{"formula": "Pd12AgSn3", "sg": "P4/mmm", "case": "Bi substituting for Sn (site 1 of 2), 1 in 6", "xc": "r²SCAN+SOC", "remark": "doubtful: it includes the strain energy of another functional's geometry", "ΔE_sub [eV]": 1.16}
{"formula": "BaVF6(11-20) surface", "sg": "#166", "case": "film thickness 11.1 Å", "xc": "HSE06", "calculated energy gap [eV]": 2.82}
{"formula": "Ba4PbSeI2", "sg": "P2/m", "xc": "mBEEF", "calculated E_LUMO − E_HOMO [eV]": 0.031}
{"formula": "α-Cs2CdI4", "sg": "P21/m", "case": "neutral I vacancy (4-fold site), 28-atom cell", "xc": "HSE06", "calculated largest energy gap near the Fermi level [eV]": 1.765, "calculated E_LUMO − E_HOMO [eV]": 1.298, "total magnetization of the cell [μ_B]": 1, "highest spin magnetic moment among all atomic sites [μ_B]": 0.233}
{"formula": "MnSn4Te4Se", "sg": "#79", "xc": "PBEsol", "highest spin magnetic moment among all atomic sites [μ_B]": 4.121, "ΔH_mix relative to MnSn4Te5 (I4) and MnSn4Se5 (I4) [meV/atom]": -3.526}
{"formula": "ordered Cd0.5Zn0.5Se0.75Te0.25(11-20) surface", "sg": "#160", "case": "film thickness 6.3 Å", "xc": "PBEsol", "surface energy γ [J m-2]": 0.35}
{"formula": "Zr7SnNb2C4N6", "sg": "Cm", "case": "far pair", "xc": "SG4", "remark": "doubtful: it includes the strain energy of another functional's geometry", "binding energy Eb of the defect pair (negative for attraction) [eV]": -0.063}
{"formula": "NbPd5Ag2", "sg": "I4/mmm", "case": "In substituting for Pd (next to 4 Ag, 2 Nb and 6 Pd), 1 in 20", "xc": "r2SCAN", "lattice parameter a [Å]": 3.982, "c [Å]": 16.03, "⟨dNN⟩ (dopant site, 12-fold coordination) [Å]": 2.858, "volumetric strain based on volume per atom [%]": 1.293}